Compound  Symmetry  Case  Theory  Result
thallous oxide (Tl2O)  -  N at the O position in a sheet, 1 in 12  GGA-PBEsol  EA 4.53 eV
MoWO6  Amm2  -  PBE+U  VRH shear modulus G 55.16 GPa; Young's modulus (Voigt–Reuss–Hill average) 143.3 GPa; Poisson's ratio (Voigt–Reuss–Hill average) 0.299; longitudinal sound velocity vl (polycrystalline) 5.966 km s⁻¹; polycrystalline transverse sound velocity 3.197 km s⁻¹; θD from elastic constants 436.4 K